DFT results

With rVV10, we obtain for Sb₃Se₄ (R3̄m, No. 166) a N(E) within ~0.4 eV of EF of 0.445 states/eV per atom. With r²SCAN, we obtain for neutral antisite cobalt on the magnesium sublattice in magnesium cobalt gallium carbide (MgCo₆GaC₂) (Fm3̄m, No. 225) (40-atom supercell) a N(E) within ~0.4 eV of EF of 0.524 states/eV per atom, a spin polarization near the Fermi level of -22.57 % and a max. atomic spin moment ms of 2.302 μB. With r²SCAN, we obtain for Co substituting for Ni (site 4 of 5) in NbNi14Zn (P4/mmm) (1 in 28) a N(E) within ~0.4 eV of EF of 0.952 states/eV per atom, a spin polarization near the Fermi level of -67.22 %, a total spin moment per cell of 15.21 μB and a max. atomic spin moment ms of 1.681 μB. With rVV10, we obtain for a neutral selenium monovacancy (site 1 of 7) in ordered VPtS₀.₅Se₃.₅ (Pm, No. 6) (24-atom supercell) a N(E) within ~0.4 eV of EF of 0.481 states/eV per atom, a spin polarization near the Fermi level of 36.89 %, a total spin moment per cell of 2.045 μB and a max. atomic spin moment ms of 0.945 μB. Calculations on silicon substituting for germanium in HgCu₂GeSe₃Te (Cm, No. 8) (1/4 substitution) with vdW-DF3-opt2 yield a N(E) within ~0.4 eV of EF of 0.159 states/eV per atom. With r²SCAN, we obtain for nickel cobalt ruthenium silicide (Ni₂Co₃RuSi₄) (P2/m, No. 10) a N(E) within ~0.4 eV of EF of 0.596 states/eV per atom. Calculations on copper substituting for iridium in intermetallic ZrIrRhIn (I4̄m2, No. 119) (1/8 substitution) with r²SCAN yield a N(E) within ~0.4 eV of EF of 0.362 states/eV per atom. With r2SCAN+SOC, we obtain for antimony substituting for tin in intermetallic Ag₃In₄Sn (P3m1, No. 156) (1/4 substitution) (remark: doubtful: the cells may differ in a second way, such as a distortion that only some of them made, so their differences needn't come from the stated change) a N(E) within ~0.4 eV of EF of 0.363 states/eV per atom.